Simulation summary

tetragonal zirconium monosulfide [P4/nmm, No. 129], +1% biaxial strain in the (100) plane; PBEsol; density of states within about 0.2 eV of the Fermi level 0.601 states/eV per atom; mean Fermi velocity 5.437 10⁵ m/s; energy relative to the unstrained cell 2.022 meV/atom; mean in-plane stress, positive in tension 1.489 GPa
monoclinic In2SbBi [P21/m, No. 11], +2.4% biaxial strain in the (001) plane; LDA; density of states within about 0.2 eV of the Fermi level 0.275 states/eV per atom
Rb2Cu2Cl3Br3 [Cm]; PBEsol; density of states within about 0.2 eV of the Fermi level 0.663 states/eV per atom
rhombohedral Mo2CoNiSi2 [R-3m, No. 166], +1% biaxial strain in the (0001) plane; optB88-vdW; density of states within about 0.2 eV of the Fermi level 0.610 states/eV per atom
tetragonal La2Ni2In [P4/mbm, No. 127], +4.5% shear strain between [110] and [001]; LDA; density of states within about 0.2 eV of the Fermi level 0.697 states/eV per atom
orthorhombic TaWGe4 [Cmmm, No. 65]; PBE; density of states within about 0.2 eV of the Fermi level 0.297 states/eV per atom
C16 Zr2Ni [I4/mcm, No. 140], +3% biaxial strain in the (100) plane; PBEsol; density of states within about 0.2 eV of the Fermi level 1.037 states/eV per atom; energy relative to the unstrained cell 11.39 meV/atom; mean in-plane stress, positive in tension 3.212 GPa
tetragonal Ba2TiRuO6 [P4/mmm, No. 123]; LDA; density of states within about 0.2 eV of the Fermi level 0.401 states/eV per atom; largest spin moment on one atom 0.000 μB
rock salt tin antimonide, +2% biaxial strain in the (001) plane; r2SCAN; density of states within about 0.2 eV of the Fermi level 0.430 states/eV per atom; mean Fermi velocity 13.44 10⁵ m/s; energy relative to the unstrained cell 10.30 meV/atom; mean in-plane stress, positive in tension 2.716 GPa
rhombohedral SrPbS3 [R3m, No. 160]; optB88-vdW; density of states within about 0.2 eV of the Fermi level 0.269 states/eV per atom
Co3Ni3Cd2N2 [P-4m2]; BLYP; density of states within about 0.2 eV of the Fermi level 0.848 states/eV per atom; spin polarisation near the Fermi level -53.02 %; largest spin moment on one atom 1.080 μB
orthorhombic WMoN2 [Pmm2, No. 25], +1% biaxial strain in the (010) plane; PBE; density of states within about 0.2 eV of the Fermi level 0.510 states/eV per atom; mean Fermi velocity 5.614 10⁵ m/s; energy relative to the unstrained cell 3.895 meV/atom; mean in-plane stress, positive in tension 6.051 GPa